Simulation summary

- O1 Se1 Zn2 (space group I-42d), (110) facet, t_film = 7.2 Å: GGA-PBEsol E_vac − E_CBM 4.37 eV
- Hf1 S2 Se2 Zr1, two-dimensional crystal: SCAN E_vac − E_CBM 5.14 eV
- Ag1 Bi2 Cl1 S3 (space group P21/m), (010) facet, t_film = 6.0 Å: GGA-PBEsol E_vac − E_CBM 4.43 eV
- Sc2Te3 (scandium(III) telluride) (space group Immm), (010) facet, t_film = 17.3 Å: BEEF-vdW E_vac − E_CBM 4.68 eV